- OH-terminated bixbyite In2O3(111) with a bridging OH density of 3.4 nm⁻², surface O atom (bonded to H and In, and to Ga of the adsorbate; 0.8 Å above the adsorbate-free surface's top heavy atom) beside the adsorbed product of the step O-GaEt2* + H2O → O-GaEt(OH)* + C2H6 (earlier: GaEt3 binds at O-H and loses Et as C2H6), θ = 0.56 nm⁻²: r2SCAN ΔSCF on r2SCAN+rVV10 geometries (remark: its lab check passed, but had no case like this; the product may have lower forms) EB(O 1s) (adsorbate-free surface E_vac = 0, calibrated to one experimental line) 536.03 eV, oxygen 1s core-electron binding energy shift (ΔCEBE) from the same level in the substrate 2.16 eV, initial-state contribution to the substrate-referenced oxygen 1s binding-energy shift 0.79 eV, final-state (screening) contribution to the O 1s binding energy shift from the substrate line 1.37 eV
- bare AlN(10-10) surface, O atom (in C12H10Co2O6; bonded to C; 2.8 Å above the adsorbate-free surface's top heavy atom) of reacted dicobalt hexacarbonyl tert-butylacetylene (rearranged), θ = 0.59 nm⁻²: HSE06 ΔSCF on r2SCAN+rVV10 geometries (remark: its lab check passed, but had no case like this; other products may be lower; less sure, as electrons probably drifted into a level that the hole pulls down) EB(O 1s) (adsorbate-free surface E_vac = 0, calibrated to one experimental line) 538.42 eV
- (0001) face of hexagonal-phase La2O3 after hydroxylation, with OH at an areal density of 10.0 nm⁻², surface O atom (bonded to 3 La, and to Zr of the adsorbate; 0.3 Å below the adsorbate-free surface's top heavy atom) beside the adsorbed product of the step O-Zr(NEtMe)3* + H2O → O-Zr(NEtMe)2(OH)* + HNEtMe (earlier: Zr(NEtMe)4 binds at O-H and loses NEtMe as HNEtMe), θ = 0.83 nm⁻²: PBEsol ΔSCF on r2SCAN+rVV10 geometries (remark: its lab check passed, but had no case like this; one of several forms of this termination; the surface is metastable, as it has a lower form; the product may have lower forms; a little less sure, as it converged slowly) EB(O 1s) (adsorbate-free surface E_vac = 0, calibrated to one experimental line) 533.31 eV
- OH-terminated amorphous SiO2 (4.1 OH nm⁻²), surface O atom (bonded to Si, and to Al of the adsorbate; 0.6 Å below the adsorbate-free surface's top heavy atom; one of 2 alike) beside the adsorbed product of the step O-H* + O-AlBr2* → (O)2AlBr* + HBr (earlier: AlBr3 monomer binds at O-H and loses Br as HBr), θ = 0.69 nm⁻²: r2SCAN ΔSCF on r2SCAN+rVV10 geometries (remark: its lab check passed, but had no case like this; one small patch, and a learned potential made the glass; the surface is metastable, as it has a lower form; the product may have lower forms) EB(O 1s) (adsorbate-free surface E_vac = 0, calibrated to one experimental line) 537.08 eV, oxygen 1s core-electron binding energy shift (ΔCEBE) from the same level in the substrate -1.12 eV, initial-state contribution to the substrate-referenced oxygen 1s binding-energy shift -1.10 eV, final-state (screening) contribution to the O 1s binding energy shift from the substrate line -0.02 eV
- (2×2)-O/Ru(0001) (0.25 ML, hcp hollow), surface O atom (bonded to 3 Ru, and to Si of the adsorbate; 0.1 Å above the adsorbate-free surface's top heavy atom) beside intact adsorbed SiBr4, θ = 0.99 nm⁻²: RPBE ΔSCF on r2SCAN+rVV10 geometries (remark: its lab check passed, but had no case like this; at best metastable, as a reacted form is lower) O 1s binding energy (referenced to the Fermi level, calibrated to one measured line) 531.50 eV
- bare GaN(10-10) surface, O atom (bonded to H and C; donating an H bond to N) of intact adsorbed acetylacetone (enol), θ = 1.01 nm⁻²: PBEsol ΔSCF on r2SCAN+rVV10 geometries (remark: its lab check passed, but had no case like this; at best metastable, as a reacted form is lower) EB(O 1s) (adsorbate-free surface E_vac = 0, calibrated to one experimental line) 536.61 eV
- bare θ-TaN(0001), ending in Ta, O atom (in C3H7O; bonded to C, and to 3 Ta of the surface) of reacted iPrOH (split into C3H7O (on Ta) and H (on Ta)), θ = 1.12 nm⁻²: RPBE ΔSCF on r2SCAN+rVV10 geometries (remark: its lab check passed, but had no case like this; the surface is metastable, as it has a lower form; other products may be lower) O 1s binding energy (referenced to the Fermi level, calibrated to one measured line) 532.52 eV
- F-terminated m-HfO2(-111) (18.3 F nm⁻²), surface O atom (bonded to 3 Hf; 3.2 Å below the adsorbate-free surface's top heavy atom) beside intact adsorbed AlMe2(OiPr), θ = 0.76 nm⁻²: r2SCAN ΔSCF on r2SCAN+rVV10 geometries (remark: its lab check passed, but had no case like this; the surface is metastable, as it has a lower form; a bond of the surface opens) EB(O 1s) (adsorbate-free surface E_vac = 0, calibrated to one experimental line) 537.62 eV, oxygen 1s core-electron binding energy shift (ΔCEBE) from the same level in the substrate -0.22 eV, initial-state contribution to the substrate-referenced oxygen 1s binding-energy shift -0.22 eV, final-state (screening) contribution to the O 1s binding energy shift from the substrate line 0.00 eV
- wurtzite ZnO(10-10) bearing 11.9 F per nm² after fluorination, O atom (bonded to Ru, and to Zn of the surface) of intact adsorbed RuO4, θ = 0.75 nm⁻²: HSE06 ΔSCF on r2SCAN+rVV10 geometries (remark: its lab check passed, but had no case like this; the surface is metastable, as it has a lower form; less sure, as electrons probably drifted into a level that the hole pulls down) EB(O 1s) (adsorbate-free surface E_vac = 0, calibrated to one experimental line) 538.49 eV, oxygen 1s core-electron binding energy shift (ΔCEBE) from the same level in the substrate 1.24 eV
- clean Cu(100) surface, O atom (bonded to Mo, and to Cu of the surface) of intact adsorbed MoO2Cl2, θ = 0.99 nm⁻²: r2SCAN ΔSCF on r2SCAN+rVV10 geometries (remark: its lab check passed, but had no case like this; at best metastable, as a reacted form is lower) O 1s binding energy (referenced to the Fermi level, calibrated to one measured line) 530.36 eV
- anatase TiO2(001) hydroxylated to 4.7 terminal OH groups/nm², surface O atom (bonded to H and Ti, and to Ga of the adsorbate; donating an H bond to O; 0.1 Å below the adsorbate-free surface's top heavy atom) beside intact adsorbed GaMe3, θ = 0.78 nm⁻²: r2SCAN ΔSCF on r2SCAN+rVV10 geometries (remark: its lab check passed, but had no case like this; the real surface's full reconstruction is left out) EB(O 1s) (adsorbate-free surface E_vac = 0, calibrated to one experimental line) 536.53 eV, oxygen 1s core-electron binding energy shift (ΔCEBE) from the same level in the substrate 0.88 eV, initial-state contribution to the substrate-referenced oxygen 1s binding-energy shift -0.01 eV, final-state (screening) contribution to the O 1s binding energy shift from the substrate line 0.89 eV
- bare monoclinic ZrO2(-111), O atom (in C3H9OSi; bonded to Si, and to Zr of the surface) of reacted SiMe3(OH) (split into C3H9OSi (on Zr) and H (on O)), coverage 0.75 per nm²: PBEsol ΔSCF on r2SCAN+rVV10 geometries (remark: its lab check passed, but had no case like this; other products may be lower) EB(O 1s) (adsorbate-free surface E_vac = 0, calibrated to one experimental line) 535.27 eV, oxygen 1s core-electron binding energy shift (ΔCEBE) from the same level in the substrate -0.07 eV
- hydroxylated β-Ga2O3(010), with 5.8 terminal OH and 5.8 bridging OH per nm², O atom (in C4H10GaO3; bonded to C and O) of the adsorbed product of the step O-GaEt2* + O3 → O-GaEt(CH2CH2-OOOH)* (earlier: GaEt3 binds at O-H and loses Et as C2H6), coverage 0.73 per nm²: PBEsol ΔSCF on r2SCAN+rVV10 geometries (remark: its lab check passed, but had no case like this; the product may have lower forms; less sure, as electrons probably drifted into a level that the hole pulls down) EB(O 1s) (adsorbate-free surface E_vac = 0, calibrated to one experimental line) 538.54 eV, oxygen 1s core-electron binding energy shift (ΔCEBE) from the same level in the substrate 2.77 eV
- hydroxylated α-Al2O3(0001), with 15.3 bridging OH per nm², surface O atom (bonded to H and 2 Al, and to Ta of the adsorbate; donating 2 H bonds to O; 0.2 Å above the adsorbate-free surface's top heavy atom) beside intact adsorbed Ta(NtBu)(NMe2)3, coverage 0.73 per nm²: HSE06 ΔSCF on r2SCAN+rVV10 geometries (remark: its lab check passed, but had no case like this) EB(O 1s) (adsorbate-free surface E_vac = 0, calibrated to one experimental line) 535.49 eV, oxygen 1s core-electron binding energy shift (ΔCEBE) from the same level in the substrate 1.33 eV
- OH-terminated amorphous Ta2O5 (4.7 OH nm⁻²), surface O atom (bonded to H and Ta, and to Ti of the adsorbate; 2.1 Å below the adsorbate-free surface's top heavy atom) beside the adsorbed product of the step O-H* + O-Ti(NMe2)3* → (O)2Ti(NMe2)2* + HNMe2 (earlier: Ti(NMe2)4 binds at O-H and loses NMe2 as HNMe2), θ = 0.79 nm⁻²: HSE06 ΔSCF on r2SCAN+rVV10 geometries (remark: its lab check passed, but had no case like this; one small patch, and a learned potential made the glass; the surface is metastable, as it has a lower form; the product may have lower forms) EB(O 1s) (adsorbate-free surface E_vac = 0, calibrated to one experimental line) 536.41 eV, oxygen 1s core-electron binding energy shift (ΔCEBE) from the same level in the substrate 1.10 eV
- TiN(111), with a full layer of NH in the places of the next N, O atom (in CO2; bonded to C; accepting 2 H bonds from N) of reacted CO2 (turned into CHNO2 (with NH from the slab, on Ti)), coverage 1.08 per nm²: r2SCAN ΔSCF on r2SCAN+rVV10 geometries (remark: its lab check passed, but had no case like this; an idealized termination; other products may be lower) O 1s binding energy (referenced to the Fermi level, calibrated to one measured line) 530.94 eV
- Si(100)-(2×1), with one OH and one H on each dimer, and every OH on the same side of the row, surface O atom (bonded to H, and to Si of the adsorbate; donating an H bond to O; 1.4 Å above the adsorbate-free surface's top heavy atom) beside reacted SiF2 (turned into F2HOSi (with OH from the slab, on Si)), coverage 0.85 per nm²: r2SCAN ΔSCF on r2SCAN+rVV10 geometries (remark: its lab check passed, but had no case like this; the surface is metastable, as it has a lower form; other products may be lower) EB(O 1s) (adsorbate-free surface E_vac = 0, calibrated to one experimental line) 536.74 eV
- NH2-, OH- and NH-terminated amorphous Si2N2O (1.7, 3.4 and 3.4 per nm², respectively), O atom (in O2; bonded to O, and to Si of the surface) of reacted O3 (split into O2 (on Si) and H2NO (with NH2 from the slab, with no bond to the surface)), θ = 0.85 nm⁻²: PBEsol ΔSCF on r2SCAN+rVV10 geometries (remark: its lab check passed, but had no case like this; one small patch, and a learned potential made the glass; the surface is metastable, as it has a lower form; other products may be lower) EB(O 1s) (adsorbate-free surface E_vac = 0, calibrated to one experimental line) 538.17 eV, oxygen 1s core-electron binding energy shift (ΔCEBE) from the same level in the substrate 1.82 eV
- bare MgO(100) surface, O atom (bonded to C, and to Mg of the surface; one of 2 alike) of intact adsorbed Mo(CO)6, θ = 0.71 nm⁻²: PBEsol ΔSCF on r2SCAN+rVV10 geometries (remark: its lab check passed, but had no case like this; a bond of the surface opens) EB(O 1s) (adsorbate-free surface E_vac = 0, calibrated to one experimental line) 537.50 eV, oxygen 1s core-electron binding energy shift (ΔCEBE) from the same level in the substrate 3.46 eV
- clean Pd(111) surface, O atom (in CO; bonded to C) of the adsorbed product of the step CoCp(CO)2 → Co(C5H5)(CO)* + CO*, θ = 0.95 nm⁻²: PBEsol ΔSCF on r2SCAN+rVV10 geometries (remark: its lab check passed, but had no case like this; may be in another magnetic state; the product may have lower forms) O 1s binding energy (referenced to the Fermi level, calibrated to one measured line) 530.84 eV
- OH-terminated amorphous InGaZnO4 (6.9 OH nm⁻²), surface O atom (bonded to Ga, and to Si of the adsorbate; 0.4 Å above the adsorbate-free surface's top heavy atom) beside the adsorbed product of the step O-SiHCl2* + H2O → O-SiHCl(OH)* + HCl (earlier: SiHCl3 binds at O-H and loses Cl as HCl), θ = 0.86 nm⁻²: PBEsol ΔSCF on r2SCAN+rVV10 geometries (remark: its lab check passed, but had no case like this; one small patch, and a learned potential made the glass; the surface is metastable, as it has a lower form; the product may have lower forms) EB(O 1s) (adsorbate-free surface E_vac = 0, calibrated to one experimental line) 536.12 eV, oxygen 1s core-electron binding energy shift (ΔCEBE) from the same level in the substrate 1.48 eV
- monoclinic HfO2(010) between Pt(111) electrodes, O atom (bonded to 3 Hf at 2.02 to 2.22 Å; 2.6 Å from the defect's centre; 3.7 Å into the monoclinic HfO2(010) from the electrode's outer plane) at interstitial O (1.9 Å into the monoclinic HfO2(010) from the electrode's outer plane) in a stack: PBEsol ΔSCF on r2SCAN geometries (remark: atoms' shifts narrowly missed their lab check; one small model of the interface; the oxide's binding energies are probably too high) O 1s BE (vs. EF, calibrated to one measured line) 529.83 eV